First-principles data

Compound, Space group, System, Method, Result
Ba2Pt4In3Ga, P-4m2, -, DFT (PBEsol), heat of formation -0.66 eV per atom
CoIn2S4, I-4, -, DFT (PBEsol), me* 0.86 m0
ScHfCoZn, P4mm, -, MACE-MPA-0 (machine-learned potential), Hill shear modulus 44.34 GPa; Young's modulus (Voigt–Reuss–Hill average) 114.3 GPa; C11 144.7 GPa; C12 61.32 GPa; C13 66.37 GPa; C33 136.9 GPa
Ge3Si3N8, P-6, -, HSE06 hybrid DFT, calculated lowest direct bandgap 4.942 eV
Fe5Ge, P-3m1, (11-20) in-plane biaxial strain of +0.5%, DFT (PBEsol), a-axis length 3.988 Å; unit cell dimension c 4.902 Å; volumetric mass density 8.692 g/cm³; mean nearest-neighbour (NN) spacing 2.419 Å; distance from iron to the closest atom in its first coordination shell 2.408 Å; d_max from Fe to its first coordination shell 2.879 Å
TiCr2S6, C2/m, -0.75% [010] uniaxial strain, HSE06 hybrid DFT, net magnetization 0.50 μB/atom
Cr2Ni2C, R-3m, -, MACE-MPA-0 (machine-learned potential), lowest q = 0 optical phonon frequency ν_opt (minus sign if imaginary) 74.67 cm^-1
MnTe2, R-3m, -1.6% biaxial strain in the (0001) plane, rev-vdW-DF2, calculated E_gap 0.00 eV
MgTiPt4Ga2, Amm2, lattice fixed to that of MgScPt4Ga2, DFT (PBEsol), density of states within about 0.2 eV of the Fermi energy 0.398 states/eV per atom
Mn2Co3NiAu2N, Fmm2, -, r2SCAN meta-GGA, density of states within about 0.2 eV of the Fermi energy 0.604 states/eV per atom; near-EF spin polarization -30.15 %; largest local magnetic moment (spin contribution) 3.386 Bohr magnetons
Co2Ni3Al3, P4/mmm, -, r2SCAN meta-GGA, density of states within about 0.2 eV of the Fermi energy 0.873 states/eV per atom
SnGe6Se3Te4, R3m, -, HSE06 hybrid DFT, calculated lowest direct bandgap 0.649 eV